| Compound | Space group | System | Functional | Remark | Result |
|---|---|---|---|---|---|
| wurtzite aluminium nitride | P6_3mc, #186 | Li–Si defect pair (LiAl–SiAl), charge -1, C1 symmetry, atom: the defect's Si, with 4 N as neighbours | r²SCAN | - | single-atom (Einstein) wavenumber (stiffest axis, with all other atoms held) 612 cm-1; single-atom (Einstein) wavenumber (middle axis, with all other atoms held) 531 cm-1; single-atom (Einstein) wavenumber (softest axis, with all other atoms held) 519 cm-1 |
| 3R-molybdenum(IV) sulfide | - | K dopant on a Mo site (KMo) | HSE06 | a further charge may be stable | highest stable charge 0.00 e |
| amorphous phase of In-Ga-Zn-O with 2:3:1 cation stoichiometry | - | O atom (of a hydroxyl; neighbours Ga at 1.90 Å (which has 4 O), In at 2.24 Å (6 O), In at 2.57 Å (4 O); H at 0.989 Å; 0.99 Å from the defect) at interstitial H (charge -1; as a hydroxyl; nearest metals Ga at 2.4 Å, Ga at 2.8 Å, Zn at 2.8 Å, In at 2.9 Å and In at 3.1 Å) | LAK ΔSCF on r2SCAN geometries | a learned potential made the glass; it may ionize in a larger cell; metals trap two of the electrons, and in HSE06 such forms are almost never as stable as charge +1; includes a lasting rearrangement of the glass; without the cell's charged background, about 0.2 eV higher per unit of positive charge | core-level O 1s binding-energy shift (relative to its element's mean in the defect-free film) 1.67 eV |
| α-cristobalite SiO2(101) with a single-silanol density of 4.9 nm⁻² | - | band of the symmetric C-H stretch of CH3 bonded to O (one mode per cell) at the reacting site after the step O-HfCl3* + MeOH → O-HfCl2(OMe)* + HCl (earlier: HfCl4 binds at O-H and loses Cl as HCl), 1.6 nm² cell | r2SCAN+rVV10 | the product may have lower forms | mean length of the stretching bonds 1.094 Å; Cartesian force constant between the bond's two atoms (along the bond) 29.7 eV/Å² |
| SiH2OC(CH3)(CHC(CH3)(O))(ads) → SiHOC(CH3)(CHC(CH3)(O))(ads) + H(ads) on Co(0001) | - | - | harmonic transition-state theory on r2SCAN+rVV10//rev-vdW-DF2 | the same calculation in rev-vdW-DF2 missed its lab check on barriers; the barrier may be far too high, as the path may not begin at the reactant's lowest pose | log10 of the forward rate constant in s⁻¹ (400 °C) 10.1; log10 of the backward rate constant in s⁻¹ (300 °C, per site at unit coverages) 8.0 |
| cyclo[CH2CH2CH2CHCH](ads) → cyclo[CH2CH2CHCHCH](ads) + H(ads) over Al-terminated Ni2Al3 (10-11) | - | - | rev-vdW-DF2 | this method missed its lab check | activation barrier from the adsorbed reactant 0.98 eV; energy of the transition state relative to the gas-phase reactant -0.66 eV |
| amorphous phase of In-Ga-Zn-O with 1:3:6 cation stoichiometry | - | O atom (bonded to 1 Ga and 2 Zn; 3.19 Å from the defect) at an O vacancy holding one H (charge +1; as H on metal; the missing O was bonded to 1 Ga and 2 Zn; nearest metals Zn at 1.8 Å, Ga at 1.8 Å, Ga at 2.8 Å, Zn at 2.9 Å and Zn at 3.4 Å) | LAK on r2SCAN geometries | such values missed their lab check; a learned potential made the glass | quadrupole coupling C_Q of ¹⁷O 4.91 MHz |
| 3C-SiC (F-43m) with Mg on 3.12% of the C sites (1.5×10²¹ cm⁻³) | - | periodic array of neutral dopants, at the undoped r2SCAN lattice, site symmetry 3m, no spin-orbit coupling | HSE06 on r2SCAN geometries | not checked against measurements; another form is close in energy, and other methods may prefer it; other states lie between the host-like edges | theoretical change in the band gap on doping (between the host-like band edges) 0.195 eV; theoretical gap between the doped cell's filled and empty bands (at the sampled k-points) 0.575 eV |
| Co substituting for Al at the Σ7 (321)[-111] symmetric tilt grain boundary in CsCl-type NiAl | - | one solute atom per 0.92 nm² | r²SCAN | not checked against measurements | segregation energy from a substitutional site in bulk NiAl (negative if bound) (most stable site) -0.29 eV |
| clean m-HfO2(-111) | - | surface O atom (bonded to 2 Hf, and to Si of the adsorbate; level with the adsorbate-free surface's top heavy atom) beside intact adsorbed SiF4, coverage 0.76 per nm² | HSE06 ΔSCF on r2SCAN+rVV10 geometries | its lab check passed, but had no case like this; at best metastable, as a reacted form is lower | core-level O 1s binding energy (from the vacuum level of the adsorbate-free surface, calibrated to one measured line) 536.35 eV; core-level O 1s binding-energy shift (relative to the substrate's own line) 0.87 eV |
| excess Pt atom in non-crystalline TiB2 | - | relaxed from the largest voids, mean over sites | PBEsol on r2SCAN geometries | the same calculation in r2SCAN missed its lab check; a learned potential made the glass; the glass settled further at some sites; an estimate, as the glass settled further at some sites; single hops understate the barrier to diffusion | solution energy at the easiest hop's saddle (against bulk Pt) 1.46 eV |
| monoclinic zirconium oxide | P2_1/c, #14 | Si–Ti defect pair (SiZr–TiZr), charge -1, spin 1/2, about C1 symmetry, nucleus: Ti with 7 O at 2.01 to 2.37 Å and 1 Si at 2.84 Å, part of the defect and with the most spin | HSE06 | transition-metal guests' couplings missed their lab check; the orbital term is left out, and may be large | axial ⁴⁷Ti hyperfine coupling b (A∥ = a + 2b) 16.7 MHz |
| interstitial O near the interface of SiO2 on Si(111) | - | 2.8 Å into the Si from interface 1, bonded to 2 Si at charge 0, Fermi level at the VBM of Si, against O2 molecules | HSE06 | one site in one model; not checked against measurements | formation energy (charge 0) -2.83 eV |
| pristine rhodium (111) substrate | - | O atom (in C5H7CuO2; bonded to C and Cu; one of 2 alike) of the adsorbed product of the step Cu(acac)2 → Cu(acac)* + acac*, coverage 1.01 per nm² | r2SCAN on r2SCAN+rVV10 geometries | the product may have lower forms | Bader charge of O (ground state) -1.18 e; Bader charge of O (with the core hole, counting its charge) -0.74 e; adsorbate's gain of Bader electrons with the core hole (which overstates the charge transfer) 0.81; range of the initial-state O 1s shifts over the like atoms (highest less lowest) 0.27 eV |
| zinc-blende ZnSe | F-43m | Pb on Zn's site, net spin 1 μB at charge +1 and 0 μB at charge 0 | r²SCAN | - | mass-weighted displacement ΔQ between the charge states (+1/0) 2.19 amu^½ Å; largest displacement of an atom between the charge states (+1/0) 0.10 Å |
| monoclinic gallia | - | Ca–Li defect pair (CaGa–LiGa), in its lowest form at each charge | HSE06 | the supercell may bias an open shell's anisotropy; not checked against measurements | change in formation energy at a hydrostatic volume change of -1.5% (charge -2, Fermi level at the valence band top) 217 meV; change in formation energy at a hydrostatic volume change of +1.5% (charge -2, Fermi level at the valence band top) -228 meV; change in formation energy at -2% biaxial strain in the (001) plane (charge -2, Fermi level at the valence band top) 500 meV; change in formation energy at +2% biaxial strain in the (001) plane (charge -2, Fermi level at the valence band top) -768 meV; change in formation energy at -1% strain under uniaxial stress along [100] (charge -2, Fermi level at the valence band top) 64 meV; change in formation energy at +1% strain under uniaxial stress along [100] (charge -2, Fermi level at the valence band top) -69 meV |
| wurtzite zinc monoxide | - | Si–vacancy defect pair (SiZn–VZn), charge 0, C1 symmetry, local vibrational mode: the 4th highest of 5 found about its light atoms, mostly of atoms other than the defect's Si | r²SCAN | its lab check passed, but had no case like this; further local modes may be missing | harmonic wavenumber 776 cm-1; harmonic wavenumber (³⁰Si in place of ²⁸Si at the defect's Si) 774 cm-1 |
| 3C-carborundum | F-43m, #216 | Co dopant on a C site (CoC), charge +2, 1 unpaired electron, Co relaxed off the site, like an interstitial beside a vacancy | PBEsol | from a small supercell, whose images affect the defect strongly | distance from Co to C (the 2 nearest C among the neighbors of Co and of its starting site) 2.02 Å; distance from Co to C (the 3rd nearest C among the neighbors of Co and of its starting site) 2.05 Å; distance from Co to Si (the 3 nearest Si among the neighbors of Co and of its starting site) 2.18 Å; distance from Co to Si (the 4th nearest Si among the neighbors of Co and of its starting site) 2.41 Å; distance from Co to Si (the 5th to 6th nearest Si among the neighbors of Co and of its starting site) 2.43 Å; distance from Co to Si (the 7th nearest Si among the neighbors of Co and of its starting site) 3.66 Å |
| amorphous phase of In-Ga-Zn-O with 1:4:1 cation stoichiometry | - | O atom (bonded to 3 Ga; 3.45 Å from the defect) at interstitial H (charge -1; as a hydroxyl; nearest metals Ga at 2.4 Å, Ga at 2.6 Å, Zn at 2.7 Å, Ga at 2.8 Å and In at 3.0 Å) | LAK on r2SCAN geometries | such values missed their lab check; a learned potential made the glass; it may ionize in a larger cell; metals trap two of the electrons, and in HSE06 such forms are almost never as stable as charge +1 | quadrupole coupling C_Q of ¹⁷O 4.86 MHz |
| breaking of the Si-B bond in SiF3-BH3⁻ by OH⁻ in aqueous solution, with the anion as a cluster model of boron-doped silicon | - | 3 further explicit waters, etchant at 1 mol/L, associative path | LC-ωPBE-D3(BJ)/SMD//B3LYP-D4 | this method missed its lab check; continuum solvation is poor at so high a charge | Gibbs energy of the third intermediate relative to the separated reactants (adduct, 25 °C) 3.8 kJ/mol; Gibbs energy of the product complex relative to the separated reactants (25 °C) -100.2 kJ/mol |
| silicon (100) surface in the 2×1 reconstruction with one chlorine atom at each end of every dimer | - | etch step (*Si)2(*SiCl)SiCl → the surface without it + SiCl2(g) (SiCl2 leaving, with its neighbour's Cl; doped with P; P in place of a subsurface Si, two bonds from the site), 1.18 nm² cell | RPBE//r2SCAN+rVV10 | r2SCAN+rVV10 missed its lab check on barriers; a state is metallic, and so sensitive to the k-mesh; for the first to leave a perfect terrace; for very heavy doping, and the dopant's effect is uncertain by about 0.1 eV; the saddle covers only part of the step | activation barrier 3.59 eV; overall barrier (largest rise from any state to a later one, desorption included) 3.59 eV |
| W(110) surface with a 1/2 ML (2×1) oxygen overlayer in threefold sites | - | O atom (in CH3O; bonded to C, and to 3 W of the surface) of the adsorbed product of the step MeOH → OMe* + H* (MeOH dissociates at a bond to H), coverage 0.88 per nm² | RPBE ΔSCF on r2SCAN+rVV10 geometries | its lab check passed, but had no case like this; the product may have lower forms | core-level O 1s binding energy (from the Fermi level, calibrated to one measured line) 532.33 eV |
| Al2SbAs | P-4m2 | Te on Sb's site, an ordered alloy, in the growth that favours it most, with chemical potentials relative to the elements of -0.88 eV for Te and -0.48 eV for Sb | r2SCAN+rVV10 with HSE06 band edges | not checked against measurements | formation energy with Fermi level at valence band top (charge +1) -0.69 eV; formation energy with Fermi level in mid gap -0.02 eV |
| cubic gold (Au) | Fm-3m, #225 | vacancy-assisted Ag migration, on Au's site, paired with a vacancy of Au | r²SCAN | this method missed its lab check on differences between solutes | activation energy of diffusion with equilibrium vacancies 0.98 eV; activation energy of diffusion at a fixed vacancy concentration 0.55 eV |
| anatase-phase TiO2 with 1 Ti replaced by Bi and 1 O replaced by F in a cell of 16 formula units | - | lowest arrangement found, stress-free | HSE06 on r2SCAN+rVV10 geometries | the same calculation in r2SCAN+rVV10 missed its lab check; the rutile cell can't hold a distortion that may lower it; these methods wrongly put other TiO2 phases below rutile | energy relative to the rutile phase -96.3 meV per formula unit |
| ferroelectric Pca2_1 Hf0.5Zr0.5O2(001) film sandwiched between N-terminated TiN(111) electrodes under short-circuit conditions | - | 8 cation planes thick, ordered alloy, rock-salt TiN strained to fit the film, abrupt single-domain model, polarization counted from cubic fluorite, with 1 O removed for each outermost cation at its top interface, polarized away from the top interface, at the interface that the polarization points toward | r2SCAN+rVV10 | not checked against measurements; the film reconstructed here | areal density of contacts from the film's Hf to the electrode's Ti 11.4 per nm²; shortest length of contacts from the film's Hf to the electrode's Ti 3.20 Å; mean length of contacts from the film's Hf to the electrode's Ti 3.52 Å |
| initially bare NiSi(010), in the setting Pnma, whose b is the shortest axis, after adsorbing 7.1 O per nm² | - | removal of one surface atom as NiO(g), 1.13 nm² cell | rev-vdW-DF2//r2SCAN+rVV10 | not checked against measurements; a rebuilt layer, which a real surface needn't reach; an upper bound; the starting surface has a lower form | removal energy (at the easiest site found, with any ligands taken from the surface) 8.08 eV |
| beta-trisilicon tetranitride | - | Ag dopant on a Si site (AgSi), charge 0, spin 3/2, about Cs symmetry, nucleus: Si with 4 N at 1.67 to 1.75 Å, 3.61 Å from the atom with the most spin, mean of 2 alike | HSE06 | the isotropic part lacks core polarization | isotropic ²⁹Si hyperfine coupling a 3.78 MHz; axial ²⁹Si hyperfine coupling b (A∥ = a + 2b) 0.22 MHz |
| polar orthorhombic (Pca21) Hf0.5Zr0.5O2 with Lu on 6.25% of the cation sites and compensating vacancies on 1.56% of the O sites | - | clamped to the polar phase's (111) plane at +2% biaxial strain, in its own lowest orientation, one quasi-random Hf15Zr15Lu2O63 cell | r2SCAN+rVV10 | not checked against measurements | energy relative to the polar Pca21 film 0.0 meV per formula unit |
| CHOH adsorbate on D0₂₃-type ZrAl3(110), Al termination | - | - | r2SCAN+rVV10//rev-vdW-DF2 | the same calculation in rev-vdW-DF2 missed its lab check | formation energy (against CH4(g), H2O(g) and H2(g)) 1.82 eV |
| interstitial H in amorphous HfO2 and amorphous SiO2 layers between TiN(001) electrodes, with O in excess by 1.7 per nm² | - | 4.0 Å from the electrode's outer plane at interface 1 (with the amorphous HfO2), in the amorphous HfO2, 8.6×10¹³ per cm² | r²SCAN | one site in one model; includes a wider rearrangement of the stack; only one void was searched; not checked against measurements | formation energy at the electrode's Fermi level (against H2 molecules) 0.03 eV |
| CH3CH2CH* dissociation to CH3CH2C* + H* over Si-terminated HfSi(210) (lattice constants b < c < a) | - | - | r2SCAN+rVV10//rev-vdW-DF2 | the same calculation in rev-vdW-DF2 missed its lab check | activation barrier from the adsorbed reactant 1.17 eV |